First-principles data

TiAu2Ga (space group P4/mmm), neutral Ga vacancy, 32-atom cell
functional: PBEsol+DMFT
largest screened d-shell local moment in the paramagnetic phase: 0.535 μB
largest equal-time local magnetic moment of any d shell: 1.707 μB

V3C (space group Cmcm), Cr substituting for V (15-fold site), 1 in 18
functional: PBEsol+DMFT
largest screened d-shell local moment in the paramagnetic phase: 0.155 μB
largest equal-time local magnetic moment of any d shell: 1.936 μB

K3NaFeCl6 (space group R-3c), Cs substituting for K, 1 in 12
functional: PBEsol+DMFT
largest screened d-shell local moment in the paramagnetic phase: 3.878 μB
largest equal-time local magnetic moment of any d shell: 3.894 μB

Fe2Pd7 (space group Fmmm), (001) surface, 11.6 Å film
functional: PBEsol+DMFT
largest screened d-shell local moment in the paramagnetic phase: 3.125 μB
largest equal-time local magnetic moment of any d shell: 3.208 μB

GaMo3Se3 (space group P63/m), Al_Ga, 1 in 4
functional: PBEsol+DMFT
largest screened d-shell local moment in the paramagnetic phase: 0.059 μB
largest equal-time local magnetic moment of any d shell: 1.714 μB

ZrTiB4 (space group P6/mmm), Nb substituting for Ti, 25% Nb
functional: PBEsol+DMFT
largest screened d-shell local moment in the paramagnetic phase: 0.000 μB
largest equal-time local magnetic moment of any d shell: 1.671 μB

MnRhSnTi (space group F-43m), Fe_Mn, 1 in 8
functional: PBEsol+DMFT
remark: doubtful: the result may owe much to the strain of another method's geometry
largest screened d-shell local moment in the paramagnetic phase: 2.850 μB
largest equal-time local magnetic moment of any d shell: 3.168 μB

Al3CoMn2 (space group P4/mmm), Cd_Al (12-fold site), 1 in 12
functional: PBEsol+DMFT
largest screened d-shell local moment in the paramagnetic phase: 2.405 μB
largest equal-time local magnetic moment of any d shell: 2.856 μB

NiSi2 (space group Fm-3m)
functional: PBEsol+DMFT
largest screened d-shell local moment in the paramagnetic phase: 0.026 μB
largest equal-time local magnetic moment of any d shell: 0.975 μB

CoCuFe4Pd2 (space group P4/mmm)
functional: PBEsol+DMFT
largest screened d-shell local moment in the paramagnetic phase: 2.366 μB
largest equal-time local magnetic moment of any d shell: 2.661 μB

MnRu3Ga2 (space group P2/m)
functional: PBEsol+DMFT
largest screened d-shell local moment in the paramagnetic phase: 3.004 μB
largest equal-time local magnetic moment of any d shell: 3.294 μB

Cr6Ge6Ho (space group P6/mmm)
functional: PBEsol+DMFT
largest screened d-shell local moment in the paramagnetic phase: 0.408 μB
largest equal-time local magnetic moment of any d shell: 1.982 μB

β-Ti3Au (space group Pm-3n)
functional: PBEsol+DMFT
largest screened d-shell local moment in the paramagnetic phase: 0.205 μB
largest equal-time local magnetic moment of any d shell: 1.666 μB

Pt5Ni3 (space group P4/mmm)
functional: PBEsol+DMFT
largest screened d-shell local moment in the paramagnetic phase: 0.354 μB
largest equal-time local magnetic moment of any d shell: 1.068 μB

CoP2W (space group P63/mmc)
functional: PBEsol+DMFT
largest screened d-shell local moment in the paramagnetic phase: 0.082 μB
largest equal-time local magnetic moment of any d shell: 1.313 μB
quasiparticle mass enhancement: 1.150

chalcopyrite CuGaSe2 (space group I-42d), Cr substituting for Cu, 1 in 8
functional: PBEsol+DMFT
largest screened d-shell local moment in the paramagnetic phase: 4.700 μB
largest equal-time local magnetic moment of any d shell: 4.733 μB

Al4CoCu (space group P3m1), Si_Al (next to 9 Al and 3 Cu), 1 in 16
functional: PBEsol+DMFT
largest screened d-shell local moment in the paramagnetic phase: 0.356 μB
largest equal-time local magnetic moment of any d shell: 1.387 μB

NiAs-type PdTe
functional: PBEsol+DMFT
largest screened d-shell local moment in the paramagnetic phase: 0.028 μB
largest equal-time local magnetic moment of any d shell: 0.746 μB

NbSc2Zn (space group P4/mmm), (110) surface, 8.7 Å film
functional: PBEsol+DMFT
largest screened d-shell local moment in the paramagnetic phase: 0.215 μB
largest equal-time local magnetic moment of any d shell: 1.828 μB
quasiparticle mass enhancement: 1.045

MnIn2GeO6 (space group R3)
functional: PBEsol+DMFT
largest screened d-shell local moment in the paramagnetic phase: 4.836 μB
largest equal-time local magnetic moment of any d shell: 4.853 μB

CuNiTe (space group P4/nmm), (001) surface, 5.8 Å film
functional: PBEsol+DMFT
largest screened d-shell local moment in the paramagnetic phase: 0.156 μB
largest equal-time local magnetic moment of any d shell: 0.949 μB
quasiparticle mass enhancement: 1.440

AgBr3Mn (space group C2/m), neutral V_Ag, 30-atom cell
functional: PBEsol+DMFT
largest screened d-shell local moment in the paramagnetic phase: 4.826 μB
largest equal-time local magnetic moment of any d shell: 4.844 μB

N5Nb4 (space group I4/m), B_N (4-fold site), 1 in 20
functional: PBEsol+DMFT
largest screened d-shell local moment in the paramagnetic phase: 0.083 μB
largest equal-time local magnetic moment of any d shell: 1.598 μB

Ni8Te (space group I4/mmm), (001) surface, 3.6 Å film
functional: PBEsol+DMFT
largest screened d-shell local moment in the paramagnetic phase: 0.648 μB
largest equal-time local magnetic moment of any d shell: 1.030 μB
quasiparticle mass enhancement: 4.390

GeMnRhTi (space group F-43m), (110) surface, 8.4 Å film
functional: PBEsol+DMFT
largest screened d-shell local moment in the paramagnetic phase: 2.836 μB
largest equal-time local magnetic moment of any d shell: 3.163 μB

FePTa4 (space group P4/mcc), Ni_Fe, 1 in 4
functional: PBEsol+DMFT
largest screened d-shell local moment in the paramagnetic phase: 0.195 μB
largest equal-time local magnetic moment of any d shell: 1.735 μB

CoPd2 (space group Immm)
functional: PBEsol+DMFT
largest screened d-shell local moment in the paramagnetic phase: 1.864 μB
largest equal-time local magnetic moment of any d shell: 1.988 μB

Fe7Ti (space group Im-3m)
functional: PBEsol+DMFT
largest screened d-shell local moment in the paramagnetic phase: 2.000 μB
largest equal-time local magnetic moment of any d shell: 2.448 μB

Cu2Ni4Pd (space group Cm)
functional: PBEsol+DMFT
largest screened d-shell local moment in the paramagnetic phase: 0.402 μB
largest equal-time local magnetic moment of any d shell: 1.028 μB
quasiparticle mass enhancement: 2.499

RhAl3 (space group P63/mmc), (0001) surface, 7.7 Å film
functional: PBEsol+DMFT
largest screened d-shell local moment in the paramagnetic phase: 0.040 μB
largest equal-time local magnetic moment of any d shell: 1.120 μB
quasiparticle mass enhancement: 1.025

FeCo3Pt4 (space group I4/mmm)
functional: PBEsol+DMFT
largest screened d-shell local moment in the paramagnetic phase: 2.796 μB
largest equal-time local magnetic moment of any d shell: 2.985 μB

CaCoGe2Mn (space group I-4m2), (100) surface, 5.9 Å film
functional: PBEsol+DMFT
largest screened d-shell local moment in the paramagnetic phase: 3.287 μB
largest equal-time local magnetic moment of any d shell: 3.469 μB